Relaxed structures from a DFT study of Si on In's site at the In core of the Lomer edge dislocation in InP (F-43m)

They can include metastable forms and reference structures, such as a clean host or a free molecule. Learned potentials proposed many of the starting structures, and made any amorphous part.

The defect in the dipole's cell (In279P280Si, charge +2, net moment 1 μB), relaxed in r2SCAN:
560
Lattice="20.6708 -20.9767 -2.0937 20.6722 20.9767 2.0832 0 0 16.707" pbc="T T T"
In 9.68 -1.158 -0.089
In 20.706 -18.759 -0.006
P 22.866 -17.258 -0.006
P 18.732 -17.207 -0.004
In 21.265 -12.775 -0.006
In 25.408 -12.817 -0.014
In 17.212 -12.651 -0.002
In 13.135 -12.457 -0.002
P 23.356 -11.273 -0.01
P 27.553 -11.346 -0.009
P 19.283 -11.202 -0.004
P 11.022 -11.106 0
P 15.233 -11.102 0
In 8.933 -6.947 -0.013
In 13.09 -6.92 -0.02
In 17.177 -6.822 -0.009
In 21.198 -6.743 -0.006
In 25.353 -6.733 -0.007
In 29.579 -6.645 -0.008
In 33.803 -6.644 -0.009
P 10.997 -5.551 -0.042
P 6.968 -5.392 -0.03
P 15.089 -5.413 -0.017
P 19.116 -5.224 -0.007
P 23.229 -5.222 -0.007
P 27.409 -5.172 -0.007
P 35.974 -5.171 -0.009
P 31.692 -5.056 -0.008
In 12.411 -1.204 -0.037
In 1.563 -0.764 -0.001
In 5.711 -0.843 0.001
In 16.329 -0.835 -0.009
In 20.477 -0.763 -0.006
In 24.684 -0.732 -0.006
In 38.701 -0.732 -0.01
In 28.966 -0.645 -0.007
In 34.42 -0.645 -0.009
P 9.102 -2.587 1.992
P 12.938 -2.61 2.033
P 20.238 -20.205 2.083
In 23.126 -15.782 2.083
In 19.004 -15.741 2.085
P 25.288 -14.32 2.082
P 21.113 -14.248 2.084
P 17.118 -14.079 2.088
In 19.292 -9.751 2.082
In 23.369 -9.77 2.081
In 27.546 -9.794 2.081
In 11.023 -9.699 2.083
In 15.214 -9.692 2.081
P 8.919 -8.33 2.083
P 13.114 -8.314 2.076
P 25.448 -8.255 2.081
P 17.262 -8.244 2.079
P 21.315 -8.224 2.082
P 29.618 -8.202 2.08
In 11.011 -4.189 2.061
In 7.053 -4.012 2.087
In 15.002 -4.017 2.086
In 18.9 -3.766 2.083
In 23.013 -3.738 2.082
In 27.259 -3.659 2.081
In 36.125 -3.659 2.079
In 31.692 -3.505 2.08
P 5.26 -2.272 2.091
P 16.783 -2.267 2.084
P 20.873 -2.216 2.083
P 25.04 -2.204 2.082
P 38.344 -2.204 2.078
P 29.361 -2.114 2.081
P 34.024 -2.113 2.079
In 8.536 2.019 2.077
In 13.521 2.023 2.074
In 4.219 2.189 2.084
In 17.828 2.193 2.08
In 22.008 2.216 2.082
In 26.101 2.251 2.082
In 37.286 2.252 2.079
In 29.917 2.758 2.081
In 33.471 2.759 2.081
P 11.024 3.226 2.081
P 6.48 3.599 2.087
P 15.571 3.611 2.088
P 19.851 3.724 2.084
P 23.983 3.767 2.083
P 27.809 4.071 2.082
P 35.579 4.072 2.081
P 31.694 4.472 2.081
In 8.944 8.021 2.084
In 13.099 8.023 2.084
In 17.316 8.176 2.083
In 21.453 8.206 2.084
In 25.503 8.322 2.083
In 29.583 8.519 2.082
P 11.021 9.614 2.084
P 15.161 9.635 2.084
P 19.367 9.714 2.083
P 23.436 9.778 2.085
P 27.481 9.869 2.084
In 17.359 14.245 2.084
In 21.514 14.234 2.084
In 25.548 14.17 2.069
P 19.484 15.754 2.083
P 23.596 15.75 2.085
In 20.706 -18.76 4.172
P 22.867 -17.258 4.171
P 18.732 -17.209 4.171
In 21.261 -12.771 4.172
In 25.406 -12.816 4.178
In 17.205 -12.641 4.173
In 13.132 -12.45 4.173
P 23.354 -11.272 4.174
P 27.553 -11.346 4.171
P 19.279 -11.195 4.173
P 11.022 -11.093 4.174
P 15.226 -11.089 4.173
In 8.944 -6.939 4.174
In 13.094 -6.928 4.173
In 17.19 -6.832 4.172
In 21.203 -6.745 4.17
In 25.355 -6.734 4.169
In 29.58 -6.646 4.168
In 33.803 -6.645 4.167
P 11.014 -5.546 4.174
P 6.949 -5.424 4.174
P 15.101 -5.429 4.173
P 19.123 -5.227 4.171
P 23.232 -5.224 4.17
P 27.411 -5.172 4.169
P 35.973 -5.172 4.167
P 31.692 -5.056 4.168
In 9.536 -1.37 4.175
In 12.505 -1.358 4.173
In 1.571 -0.764 4.176
In 5.726 -0.834 4.175
In 16.32 -0.835 4.172
In 20.471 -0.765 4.171
In 24.681 -0.734 4.17
In 38.703 -0.733 4.166
In 28.965 -0.646 4.169
In 34.42 -0.646 4.167
P 7.995 0.608 4.175
P 14.051 0.614 4.173
P 3.765 0.747 4.176
P 18.278 0.75 4.172
P 22.475 0.771 4.171
P 26.695 0.829 4.17
P 36.691 0.83 4.166
P 30.577 1.376 4.168
P 32.811 1.377 4.168
In 11.023 4.827 4.174
In 6.665 5.105 4.175
In 15.385 5.114 4.173
In 19.592 5.2 4.173
In 23.71 5.232 4.172
In 27.696 5.503 4.171
In 35.693 5.505 4.169
In 31.694 5.824 4.17
P 8.922 6.452 4.174
P 13.123 6.454 4.173
P 17.431 6.667 4.172
P 21.606 6.733 4.174
P 25.596 6.893 4.172
P 29.588 7.133 4.172
P 33.8 7.134 4.171
In 11.021 11.178 4.174
In 15.167 11.187 4.173
In 19.352 11.217 4.172
In 23.431 11.235 4.166
In 27.492 11.273 4.169
P 17.267 12.724 4.172
P 25.461 12.745 4.159
P 13.094 12.776 4.173
P 21.405 12.758 4.171
In 19.699 17.239 4.171
In 23.813 17.212 4.172
P 21.839 18.76 4.171
P 20.233 -20.205 6.26
In 23.131 -15.784 6.261
In 19.007 -15.742 6.259
P 21.117 -14.251 6.26
P 25.305 -14.338 6.268
P 17.12 -14.081 6.258
In 23.365 -9.762 6.259
In 27.547 -9.791 6.258
In 11.023 -9.699 6.265
In 15.213 -9.691 6.264
In 19.291 -9.75 6.262
P 8.919 -8.33 6.266
P 13.113 -8.313 6.272
P 25.447 -8.253 6.259
P 17.261 -8.243 6.266
P 21.311 -8.22 6.261
P 29.619 -8.2 6.257
In 11.011 -4.19 6.287
In 7.051 -4.013 6.263
In 15 -4.017 6.26
In 18.899 -3.766 6.26
In 23.013 -3.738 6.259
In 27.259 -3.66 6.257
In 36.125 -3.659 6.256
In 31.692 -3.506 6.256
P 12.936 -2.609 6.315
P 5.259 -2.272 6.258
P 16.783 -2.267 6.261
P 20.873 -2.217 6.26
P 25.04 -2.205 6.258
P 38.344 -2.204 6.255
P 29.361 -2.114 6.257
P 34.024 -2.113 6.256
In 8.537 2.019 6.272
In 13.522 2.024 6.272
In 4.219 2.189 6.268
In 17.828 2.192 6.264
In 22.008 2.216 6.26
In 26.101 2.25 6.259
In 37.286 2.251 6.255
In 29.917 2.757 6.257
In 33.471 2.758 6.257
P 11.024 3.226 6.267
P 6.481 3.599 6.263
P 15.572 3.61 6.258
P 19.851 3.722 6.26
P 23.983 3.766 6.259
P 27.809 4.069 6.258
P 35.579 4.07 6.256
P 31.694 4.471 6.257
In 8.944 8.021 6.264
In 13.1 8.024 6.262
In 17.317 8.176 6.262
In 21.46 8.214 6.26
In 25.505 8.327 6.258
In 29.585 8.526 6.258
P 11.021 9.614 6.263
P 15.163 9.635 6.262
P 19.369 9.715 6.261
P 23.443 9.791 6.259
P 27.483 9.877 6.258
In 25.53 14.15 6.258
In 17.358 14.244 6.26
In 21.512 14.235 6.259
P 19.482 15.754 6.26
P 23.594 15.75 6.259
P 9.101 -2.589 6.356
In 20.711 -18.76 8.348
P 22.876 -17.263 8.35
P 18.736 -17.209 8.348
In 21.265 -12.773 8.347
In 25.405 -12.808 8.346
In 17.212 -12.65 8.347
In 13.135 -12.457 8.348
P 23.353 -11.268 8.347
P 27.554 -11.343 8.347
P 19.283 -11.201 8.348
P 11.022 -11.106 8.347
P 15.233 -11.102 8.345
In 21.197 -6.741 8.349
In 25.353 -6.732 8.347
In 29.58 -6.644 8.346
In 33.804 -6.644 8.345
P 23.228 -5.222 8.348
P 27.409 -5.171 8.346
P 35.974 -5.171 8.344
P 31.692 -5.055 8.345
In 5.71 -0.843 8.349
In 20.477 -0.763 8.349
In 24.684 -0.733 8.347
In 38.701 -0.733 8.343
In 28.966 -0.646 8.346
In 34.42 -0.646 8.344
P 18.291 0.746 8.35
P 22.481 0.771 8.348
P 26.697 0.829 8.347
P 36.69 0.831 8.344
P 30.577 1.376 8.345
P 32.811 1.377 8.345
In 19.591 5.199 8.348
In 23.71 5.231 8.347
In 27.696 5.503 8.345
In 35.694 5.504 8.343
In 31.695 5.824 8.344
P 17.429 6.663 8.349
P 21.605 6.732 8.346
P 25.596 6.892 8.344
P 29.588 7.133 8.343
P 33.8 7.133 8.342
In 15.167 11.187 8.35
In 19.352 11.218 8.348
In 27.492 11.274 8.347
P 17.267 12.725 8.349
P 13.095 12.778 8.35
P 21.406 12.759 8.347
In 19.699 17.239 8.348
In 23.812 17.211 8.345
P 21.839 18.76 8.347
In 8.932 -6.947 8.362
In 13.089 -6.919 8.368
In 17.176 -6.821 8.354
P 10.996 -5.55 8.39
P 6.967 -5.393 8.38
P 15.088 -5.412 8.364
P 19.115 -5.223 8.351
In 9.678 -1.16 8.437
In 12.409 -1.201 8.384
In 1.563 -0.765 8.353
In 16.328 -0.836 8.354
P 7.926 0.622 8.358
P 14.113 0.631 8.355
P 3.754 0.742 8.353
In 11.022 4.831 8.352
In 6.682 5.073 8.371
In 15.383 5.106 8.35
P 8.922 6.449 8.355
P 13.124 6.453 8.351
In 11.022 11.181 8.35
In 23.431 11.236 8.351
P 25.461 12.746 8.357
P 20.253 -20.208 10.436
In 23.13 -15.783 10.436
In 19.007 -15.743 10.436
P 25.293 -14.322 10.435
P 21.116 -14.25 10.436
P 17.121 -14.082 10.436
In 19.296 -9.754 10.435
In 23.367 -9.763 10.435
In 27.548 -9.79 10.434
In 11.024 -9.713 10.438
In 15.227 -9.708 10.436
P 8.915 -8.353 10.44
P 13.123 -8.342 10.437
P 17.266 -8.251 10.435
P 25.448 -8.253 10.435
P 21.314 -8.221 10.436
P 29.619 -8.199 10.434
In 18.889 -3.76 10.44
In 23.008 -3.736 10.437
In 27.257 -3.658 10.435
In 36.125 -3.659 10.433
In 31.691 -3.505 10.434
P 5.253 -2.28 10.436
P 16.771 -2.266 10.446
P 20.867 -2.215 10.439
P 25.037 -2.204 10.436
P 38.345 -2.203 10.432
P 29.359 -2.113 10.435
P 34.024 -2.113 10.433
In 13.524 2.028 10.442
In 4.227 2.181 10.442
In 17.828 2.191 10.438
In 22.007 2.216 10.436
In 26.101 2.251 10.435
In 37.289 2.252 10.431
In 29.918 2.758 10.433
In 33.472 2.759 10.433
P 11.03 3.221 10.438
P 15.574 3.611 10.443
P 19.851 3.722 10.437
P 23.983 3.766 10.435
P 27.809 4.07 10.434
P 35.58 4.071 10.432
P 31.695 4.472 10.433
In 8.947 8.025 10.44
In 13.1 8.025 10.438
In 17.316 8.177 10.436
In 21.454 8.207 10.434
In 25.503 8.322 10.433
In 29.583 8.519 10.432
P 11.023 9.617 10.439
P 15.162 9.635 10.438
P 19.368 9.715 10.436
P 23.436 9.779 10.432
P 27.481 9.869 10.431
In 17.359 14.245 10.438
In 21.514 14.234 10.435
In 25.548 14.17 10.448
P 23.596 15.75 10.433
P 19.484 15.755 10.437
In 11.023 -4.15 10.474
In 7.063 -3.994 10.489
In 14.973 -4.001 10.461
P 12.936 -2.568 10.466
In 8.573 1.973 10.454
P 6.509 3.559 10.473
P 9.101 -2.512 10.619
In 20.711 -18.761 12.525
P 22.876 -17.263 12.522
P 18.736 -17.209 12.524
In 21.265 -12.772 12.524
In 25.405 -12.808 12.524
In 17.214 -12.652 12.526
In 13.136 -12.458 12.527
P 23.353 -11.268 12.524
P 27.554 -11.343 12.523
P 19.283 -11.199 12.525
P 11.022 -11.108 12.527
P 15.235 -11.105 12.526
In 8.943 -6.962 12.528
In 13.108 -6.951 12.527
In 17.192 -6.835 12.526
In 21.202 -6.742 12.525
In 25.355 -6.732 12.524
In 29.58 -6.644 12.523
In 33.803 -6.644 12.522
P 11.02 -5.585 12.527
P 6.938 -5.46 12.529
P 15.102 -5.441 12.526
P 19.121 -5.226 12.525
P 23.231 -5.222 12.524
P 27.41 -5.171 12.523
P 35.972 -5.171 12.521
P 31.692 -5.055 12.522
Si 9.561 -1.367 12.529
In 12.227 -1.246 12.529
In 5.748 -0.872 12.528
In 1.588 -0.768 12.53
In 16.252 -0.831 12.526
In 20.447 -0.761 12.525
In 24.673 -0.732 12.524
In 38.711 -0.732 12.52
In 28.963 -0.645 12.523
In 34.423 -0.644 12.521
P 8.135 0.405 12.528
P 13.969 0.586 12.526
P 3.801 0.731 12.529
P 18.239 0.736 12.525
P 22.461 0.768 12.524
P 26.69 0.828 12.524
P 36.697 0.83 12.52
P 30.577 1.377 12.522
P 32.812 1.378 12.522
In 11.024 4.827 12.527
In 6.671 5.106 12.528
In 15.387 5.115 12.526
In 19.591 5.2 12.525
In 23.709 5.231 12.523
In 27.695 5.502 12.522
In 35.695 5.504 12.521
In 31.695 5.823 12.521
P 8.925 6.454 12.528
P 13.124 6.454 12.527
P 17.432 6.669 12.526
P 21.605 6.732 12.524
P 25.595 6.892 12.521
P 29.588 7.131 12.521
P 33.801 7.132 12.52
In 11.022 11.182 12.527
In 15.166 11.187 12.526
In 19.349 11.217 12.525
In 23.419 11.223 12.52
In 27.485 11.259 12.524
P 17.266 12.725 12.526
P 25.45 12.725 12.518
P 13.094 12.778 12.527
P 21.402 12.757 12.524
In 19.699 17.239 12.526
In 23.808 17.203 12.523
P 21.841 18.759 12.526
P 9.102 -2.513 14.439
P 20.233 -20.204 14.613
In 23.132 -15.785 14.61
In 19.008 -15.744 14.614
P 21.118 -14.251 14.612
P 25.305 -14.338 14.602
P 17.122 -14.082 14.616
In 19.296 -9.754 14.616
In 23.366 -9.763 14.612
In 27.548 -9.791 14.611
In 11.024 -9.713 14.617
In 15.227 -9.708 14.616
P 8.916 -8.353 14.616
P 13.123 -8.342 14.617
P 17.267 -8.251 14.616
P 25.448 -8.253 14.612
P 21.314 -8.221 14.613
P 29.619 -8.2 14.611
In 11.024 -4.151 14.581
In 7.064 -3.994 14.568
In 14.975 -4.003 14.593
In 18.89 -3.761 14.611
In 23.008 -3.736 14.612
In 27.257 -3.658 14.611
In 36.125 -3.658 14.609
In 31.691 -3.505 14.61
P 12.938 -2.571 14.588
P 5.254 -2.279 14.621
P 16.772 -2.266 14.606
P 20.867 -2.215 14.611
P 25.037 -2.204 14.612
P 38.345 -2.203 14.608
P 29.359 -2.113 14.611
P 34.024 -2.112 14.609
In 8.572 1.973 14.602
In 13.524 2.028 14.611
In 4.227 2.181 14.617
In 17.827 2.191 14.612
In 22.007 2.216 14.612
In 26.101 2.251 14.612
In 37.289 2.252 14.609
In 29.918 2.759 14.61
In 33.472 2.759 14.61
P 11.029 3.221 14.616
P 6.508 3.56 14.584
P 15.574 3.611 14.609
P 19.85 3.722 14.612
P 23.982 3.767 14.612
P 27.809 4.07 14.611
P 35.581 4.071 14.609
P 31.695 4.472 14.61
In 8.947 8.025 14.615
In 13.1 8.025 14.615
In 17.316 8.177 14.615
In 21.454 8.208 14.613
In 25.499 8.319 14.612
In 29.583 8.518 14.611
P 11.023 9.617 14.616
P 15.162 9.636 14.615
P 19.367 9.715 14.614
P 23.436 9.781 14.612
P 27.478 9.863 14.612
In 25.513 14.131 14.612
In 17.356 14.244 14.614
In 21.508 14.232 14.613
P 23.59 15.746 14.613
P 19.48 15.754 14.614
P 7.927 0.623 16.698
P 14.113 0.631 16.698
P 3.754 0.742 16.706
P 18.291 0.747 16.701
P 22.481 0.772 16.701
P 26.697 0.83 16.701
P 36.69 0.832 16.697
P 30.577 1.378 16.699
P 32.811 1.379 16.699
In 11.022 4.83 16.703
In 6.682 5.074 16.686
In 15.383 5.106 16.702
In 19.59 5.198 16.701
In 23.708 5.23 16.701
In 27.695 5.502 16.7
In 35.695 5.504 16.699
In 31.695 5.823 16.699
P 8.922 6.449 16.7
P 13.124 6.453 16.702
P 17.428 6.663 16.702
P 21.604 6.731 16.701
P 25.595 6.891 16.701
P 29.588 7.131 16.701
P 33.801 7.132 16.699
In 11.021 11.181 16.704
In 15.166 11.187 16.703
In 19.349 11.217 16.703
In 23.419 11.223 16.705
In 27.485 11.26 16.699
P 17.265 12.725 16.703
P 25.451 12.725 16.706
P 13.094 12.778 16.704
P 21.402 12.758 16.702
In 19.699 17.239 16.701
In 23.809 17.204 16.702
P 21.841 18.76 16.7
